Computed values

brookite TiO2 with 1 Al for Ti and 1 F for O in 8 formula units, stress-free P1 structure, lowest-energy arrangement identified by r2SCAN+rVV10 (remark: not checked against measurements; the brookite cell's phonons weren't tested) -> lattice constant along the shortest axis 5.098 Å, median of the lattice constants a, b and c 5.419 Å, longest lattice parameter 9.125 Å, V/Z 31.51 Å3, largest deviation of an atom from its ideal position 0.14 Å
Ti-site co-substituted α-PbO2-type TiO2 (1 Ga + 1 Ta, 16-f.u. cell), stress-free C2 structure, lowest-energy arrangement identified by r2SCAN+rVV10 (remark: not checked against measurements; the α-PbO2-type cell's phonons weren't tested) -> lattice constant along the shortest axis 4.545 Å, median of the lattice constants a, b and c 4.898 Å, longest lattice parameter 5.506 Å, V/Z 30.64 Å3, largest deviation of an atom from its ideal position 0.12 Å
anatase TiO2 co-doped with 2 Ga and 2 Sb on Ti sites per 8 formula units, stress-free P2 structure, lowest-energy arrangement identified by r2SCAN+rVV10 (remark: not checked against measurements) -> lattice constant along the shortest axis 3.818 Å, median of the lattice constants a, b and c 3.818 Å, longest lattice parameter 9.658 Å, V/Z 35.19 Å3, largest deviation of an atom from its ideal position 0.10 Å
hexagonal 4H-CaHfO3, P31c, stress-free by r2SCAN+rVV10 (remark: not checked against measurements; the 4H hexagonal cell's phonons weren't tested) -> lattice constant along the shortest axis 5.635 Å, median of the lattice constants a, b and c 5.635 Å, longest lattice parameter 10.011 Å, V/Z 68.83 Å3, largest deviation of an atom from its ideal position 1.23 Å
α-PbO2-type TiO2 supercell (12 formula units) containing 1 Mg on the Ti sublattice and 1 oxygen vacancy, stress-free P1 structure, lowest-energy arrangement identified by r2SCAN+rVV10 (remark: not checked against measurements; the α-PbO2-type cell's phonons weren't tested) -> lattice constant along the shortest axis 4.528 Å, median of the lattice constants a, b and c 4.918 Å, longest lattice parameter 5.510 Å, V/Z 30.67 Å3, largest deviation of an atom from its ideal position 0.30 Å
brookite TiO2:Ge (2 Ge_Ti in 8 f.u.), one quasi-random cell, stress-free, space group Pc by r2SCAN+rVV10 (remark: not checked against measurements; the brookite cell's phonons weren't tested) -> lattice constant along the shortest axis 5.109 Å, median of the lattice constants a, b and c 5.386 Å, longest lattice parameter 9.087 Å, V/Z 31.26 Å3, largest deviation of an atom from its ideal position 0.09 Å
hexagonal 4H-GdScO3, P31c, stress-free by r2SCAN+rVV10 (remark: not checked against measurements; the 4H hexagonal cell's phonons weren't tested) -> lattice constant along the shortest axis 5.566 Å, median of the lattice constants a, b and c 5.566 Å, longest lattice parameter 9.988 Å, V/Z 66.98 Å3, largest deviation of an atom from its ideal position 1.11 Å
ilmenite phase of LaYO3, R-3, stress-free by r2SCAN+rVV10 (remark: not checked against measurements; the ilmenite-type cell's phonons weren't tested) -> lattice constant along the shortest axis 5.979 Å, median of the lattice constants a, b and c 5.979 Å, longest lattice parameter 15.400 Å, V/Z 79.46 Å3, largest deviation of an atom from its ideal position 0.17 Å